| crystal | symmetry | method | remark | conduction-band effective mass [m₀] |
|---|---|---|---|---|
| SrCdWMoO8 | I-4 | LDA | - | 0.91 |
| CdHgSeTe | P-6m2 | HSE06 | - | 0.18 |
| K2AuAs | Cmcm | r2SCAN+rVV10 | - | 0.29 |
| HgSc2Se4 | P-42m | r2SCAN | - | 0.23 |
| RuAuF6 | R-3 | r2SCAN+rVV10 | not the ground state; doubtful: the gap is so narrow that the bands may be inverted | 2.31 |
| Cu2CdGeS3Se | Cm | PBEsol | doubtful: the gap is so narrow that the bands may be inverted | 0.05 |
| RbH2SI | Pmma | PBEsol | - | 0.39 |
| InAl2As2Sb | P3m1 | PBEsol | - | 0.05 |
| CsKTe | P42/mmc | PBEsol+D3(BJ) | - | 0.31 |
| LiLuPtSn | F-43m | SG4 | doubtful | 1.10 |
| Cd2Zn2Se3Te | C2 | r2SCAN | - | 0.10 |
| Na2SiP2 | Ibam | PBEsol | - | 0.61 |